According to PBEsol, wurtzite CdS (space group P6$_{3}$mc) has a lowest optical phonon at the zone centre (negative if imaginary) of 41.83 cm⁻¹.
According to revPBE, zinc-blende GaBi (space group F-43m) (-3% biaxial strain in the (110) plane) has a lowest optical phonon at the zone centre (negative if imaginary) of 172.7 cm⁻¹.
According to PET-OMAD-S+D3(BJ) (machine-learned potential), MoS$_{2}$Se$_{2}$W (space group P$\bar{6}$m2) ((0001) biaxial strain, ε = -1.5%) has a lowest optical phonon at the zone centre (negative if imaginary) of 36.91 cm⁻¹.
At the PET-OMat-S (machine-learned potential) level, Ru2CoNi (space group P3m1) shows a lowest optical phonon at the zone centre (negative if imaginary) of 121.9 cm⁻¹.
At the SevenNet-0+D3(BJ) (machine-learned potential) level, GeO$_{4}$Zr (space group R$\bar{3}$m) shows a lowest optical phonon at the zone centre (negative if imaginary) of -121.5 cm⁻¹.
At the SevenNet-0+D3(BJ) (machine-learned potential) level, CaO$_{6}$SrZr$_{2}$ (space group Imm2) shows a lowest optical phonon at the zone centre (negative if imaginary) of -54.60 cm⁻¹.
At the PBEsol level, GaInO$_{4}$Zn (space group R3m) ((0001) biaxial strain, ε = -1.2%) shows a lowest optical phonon at the zone centre (negative if imaginary) of 85.09 cm⁻¹.
According to SevenNet-l3i5 (machine-learned potential), CaCdMo$_{2}$O$_{8}$ (space group I$\bar{4}$) has a lowest optical phonon at the zone centre (negative if imaginary) of 90.07 cm⁻¹.
According to rigid-ion Morse (force field), MgO$_{2}$Zn (space group R$\bar{3}$m) ((0001) in-plane biaxial strain of -1.5%, no out-of-plane cell relaxation) has a lowest optical phonon at the zone centre (negative if imaginary) of 214.0 cm⁻¹.
According to Tersoff (force field), GeSi$_{7}$ (space group Amm2) (1.5 GPa) has a lowest optical phonon at the zone centre (negative if imaginary) of 136.3 cm⁻¹.
At the r2SCAN level, a sheet of Sb2Te3 (+1% biaxial strain in its plane) shows a lowest optical phonon at the zone centre (negative if imaginary) of 44.57 cm⁻¹.
According to SevenNet-l3i5 (machine-learned potential), LaYO3 (space group P3m1) has a lowest optical phonon at the zone centre (negative if imaginary) of 109.1 cm⁻¹.
According to PET-MAD-S 1.6 (machine-learned potential), As$_{2}$B$_{8}$P$_{3}$Sb$_{3}$ (space group P3m1) has a lowest optical phonon at the zone centre (negative if imaginary) of 54.12 cm⁻¹.
At the MACE-MPA-0+D3(BJ) (machine-learned potential) level, AuO$_{3}$S (space group P2$_{1}$/m) shows a lowest optical phonon at the zone centre (negative if imaginary) of -390.0 cm⁻¹.
At the PBEsol level, HfN (space group P6$_{3}$/mmc) shows a lowest optical phonon at the zone centre (negative if imaginary) of 100.3 cm⁻¹.
At the MACE-MPA-0 (machine-learned potential) level, Cr6CoCu (space group P-6m2) shows a lowest optical phonon at the zone centre (negative if imaginary) of -74.89 cm⁻¹.